Crystal & Space group & Case & Theory & Remark & Result \\
\hline
orthorhombic titanium disilicide & Fddd & S trapped at a vacancy of Ti, S coordinated by 4 Ti and 6 Si, one Si displaced from its site onto the Ti sublattice, vacancy formation energy included, S referenced to S$_{2}$ gas and removed Ti to elemental Ti & PBEsol on rescaled r2SCAN geometries & not checked against measurements & E$_{sol}$ (no ZPE) 2.98 eV; zero-point-corrected dissolution energy (zero-point term from r²SCAN) 3.00 eV \\
the reaction CH3C(CH)OH* → CH3C(CH)O* + H* on Ir(211) & - & - & rev-vdW-DF2 & this method missed its lab check; the barrier may be too low, as DFT didn't follow the whole path & activation energy from the adsorbed reactant 0.52 eV \\
epitaxial Au strained to the in-plane lattice of Os(0001) & - & - & RPBE & the same calculation in r2SCAN+rVV10 missed its lab check on wetting & incremental formation energy per atom of layer 1 vs. unstrained bulk metal (negative values indicate wetting) -0.40 eV; layer 2 addition energy per atom, relative to the equilibrium bulk metal 0.00 eV; layer 3 addition energy per atom, relative to the equilibrium bulk metal 0.06 eV; Δγ for the first monolayer, bulk-metal reference -0.98 J m⁻²; E$_{b}$(1 ML) = (E$_{slab}$ + N E$_{atom}$ − E$_{ML}$/slab)/N 2.86 eV; energy per film atom to move the first monolayer from on top of the substrate to just below its top layer 1.76 eV \\
Si dopant on the Hf site at the 180° (100) domain wall in orthorhombic Pca2_1 Hf$_{0.5}$Zr$_{0.5}$O$_{2}$ & - & with the tetragonal pattern reversed and the polar layers in register, cations ordered in planes that alternate along c, charge 0, defect at (0, 0, 0) of the non-polar parent's cell, one defect per 51 Å² of wall & r2SCAN+rVV10 & not checked against measurements; the defect partly reverses its neighbours; the wall doesn't stay at some places; the wall slides freely from some places & binding energy of the defect to the domain wall, positive for attraction 0.058 eV \\